[binary-encounter-Bethe (BEB) theory on Hartree-Fock orbitals with an ωB97M-V threshold] gaseous ZnCp2, name: bis(cyclopentadienyl)zinc (remark: this method missed its lab check): maximum of the total ionization cross section σ_ion(E) for electron collisions = 24.4 Å²
[binary-encounter-Bethe (BEB) theory on G0W0 levels//ωB97X-D3(BJ)] gaseous Si(O)H2, name: dihydridooxosilicon (remark: this method missed its lab check): maximum of the total ionization cross section σ_ion(E) for electron collisions = 5.61 Å²
[binary-encounter-Bethe (BEB) theory on Hartree-Fock orbitals with an ωB97M-V threshold] gaseous AlMe3(OH2), name: aquatrimethylaluminium (remark: this method missed its lab check): maximum of the total ionization cross section σ_ion(E) for electron collisions = 14.8 Å²
[binary-encounter-Bethe (BEB) theory on G0W0 levels//ωB97X-D3(BJ)] gaseous MoOCl(NEtMe), name: chloro(ethylmethylamido)oxomolybdenum (remark: not checked against measurements; a ground state's spin is unsure): maximum of the total ionization cross section σ_ion(E) for electron collisions = 21.3 Å², electron energy at the peak of the ionisation cross section = 75 eV
[binary-encounter-Bethe (BEB) theory on G0W0 levels//ωB97X-D3(BJ)] gaseous FeH(CO)2, name: dicarbonylhydridoiron (remark: not checked against measurements; a ground state's spin is unsure): maximum of the total ionization cross section σ_ion(E) for electron collisions = 10.5 Å², electron energy at the peak of the ionisation cross section = 96 eV
[binary-encounter-Bethe (BEB) theory on G0W0 levels//ωB97X-D3(BJ)] gaseous Sc(OMe), name: methoxoscandium (remark: not checked against measurements): maximum of the total ionization cross section σ_ion(E) for electron collisions = 10.2 Å², electron energy at the peak of the ionisation cross section = 64 eV
[binary-encounter-Bethe (BEB) theory on G0W0 levels//ωB97X-D3(BJ)] gaseous SiH2(NHtBu), name: (tert-butylamido)dihydridosilicon (remark: this method missed its lab check): maximum of the total ionization cross section σ_ion(E) for electron collisions = 18.5 Å²
[binary-encounter-Bethe (BEB) theory on G0W0 levels//ωB97X-D3(BJ)] gaseous Mo(OMe), name: methoxomolybdenum (remark: not checked against measurements): maximum of the total ionization cross section σ_ion(E) for electron collisions = 12.0 Å², electron energy at the peak of the ionisation cross section = 70 eV
[binary-encounter-Bethe (BEB) theory on Hartree-Fock orbitals with an ωB97M-V threshold] gaseous BeI2, name: beryllium diiodide (remark: this method missed its lab check): maximum of the total ionization cross section σ_ion(E) for electron collisions = 12.3 Å²
[binary-encounter-Bethe (BEB) theory on G0W0 levels//ωB97X-D3(BJ)] gaseous TaCl3(NH2), name: amidotrichlorotantalum (remark: not checked against measurements): maximum of the total ionization cross section σ_ion(E) for electron collisions = 18.1 Å², electron energy at the peak of the ionisation cross section = 69 eV
[binary-encounter-Bethe (BEB) theory on G0W0 levels//ωB97X-D3(BJ)] gaseous OiPr, name: isopropoxyl radical (remark: this method missed its lab check): maximum of the total ionization cross section σ_ion(E) for electron collisions = 9.97 Å²
[binary-encounter-Bethe (BEB) theory on G0W0 levels//ωB97X-D3(BJ)] gaseous AsHMe, name: hydrido(methyl)arsenic (remark: this method missed its lab check): maximum of the total ionization cross section σ_ion(E) for electron collisions = 8.02 Å²
[binary-encounter-Bethe (BEB) theory on G0W0 levels//ωB97X-D3(BJ)] gaseous ScCl3(PMe3), name: trichloro(trimethylphosphine)scandium (remark: not checked against measurements): maximum of the total ionization cross section σ_ion(E) for electron collisions = 27.0 Å², electron energy at the peak of the ionisation cross section = 68 eV
[binary-encounter-Bethe (BEB) theory on G0W0 levels//ωB97X-D3(BJ)] gaseous GeS2, name: germanium disulfide (remark: this method missed its lab check): maximum of the total ionization cross section σ_ion(E) for electron collisions = 11.1 Å²
[binary-encounter-Bethe (BEB) theory on Hartree-Fock orbitals with an ωB97M-V threshold] gaseous GeCl2(NHMe2), name: dichloro(dimethylamine)germanium (remark: this method missed its lab check): maximum of the total ionization cross section σ_ion(E) for electron collisions = 17.4 Å²
[binary-encounter-Bethe (BEB) theory on G0W0 levels//ωB97X-D3(BJ)] gaseous TeO2F, name: fluorodioxotellurium (remark: this method missed its lab check): maximum of the total ionization cross section σ_ion(E) for electron collisions = 8.20 Å²
[binary-encounter-Bethe (BEB) theory on G0W0 levels//ωB97X-D3(BJ)] gaseous MgCp(NHMe), name: (cyclopentadienyl)(methylamido)magnesium (remark: this method missed its lab check): maximum of the total ionization cross section σ_ion(E) for electron collisions = 20.8 Å²
[binary-encounter-Bethe (BEB) theory on G0W0 levels//ωB97X-D3(BJ)] gaseous Hf(NMe2)3(OEt), name: tris(dimethylamido)(ethoxo)hafnium (remark: not checked against measurements): maximum of the total ionization cross section σ_ion(E) for electron collisions = 39.4 Å², electron energy at the peak of the ionisation cross section = 74 eV
[binary-encounter-Bethe (BEB) theory on G0W0 levels//ωB97X-D3(BJ)] gaseous Se(OH)(OMe), name: hydroxo(methoxo)selenium (remark: this method missed its lab check): maximum of the total ionization cross section σ_ion(E) for electron collisions = 10.9 Å²
[binary-encounter-Bethe (BEB) theory on Hartree-Fock orbitals with an ωB97M-V threshold] gaseous Si(NMe2)3(OiPr), name: tris(dimethylamino)(isopropoxy)silane (remark: this method missed its lab check): maximum of the total ionization cross section σ_ion(E) for electron collisions = 34.7 Å²
[binary-encounter-Bethe (BEB) theory on G0W0 levels//ωB97X-D3(BJ)] gaseous CoCl(OH), name: chloro(hydroxo)cobalt (remark: not checked against measurements): maximum of the total ionization cross section σ_ion(E) for electron collisions = 8.59 Å², electron energy at the peak of the ionisation cross section = 91 eV
[binary-encounter-Bethe (BEB) theory on G0W0 levels//ωB97X-D3(BJ)] gaseous MoOBr, name: bromooxomolybdenum (remark: not checked against measurements): maximum of the total ionization cross section σ_ion(E) for electron collisions = 10.9 Å², electron energy at the peak of the ionisation cross section = 70 eV
[binary-encounter-Bethe (BEB) theory on G0W0 levels//ωB97X-D3(BJ)] gaseous SiCl3(NH3), name: amminetrichlorosilicon (remark: this method missed its lab check): maximum of the total ionization cross section σ_ion(E) for electron collisions = 17.3 Å²
[binary-encounter-Bethe (BEB) theory on Hartree-Fock orbitals with an ωB97M-V threshold] gaseous Ga(tBu), name: (tert-butyl)gallium (remark: this method missed its lab check): maximum of the total ionization cross section σ_ion(E) for electron collisions = 14.5 Å²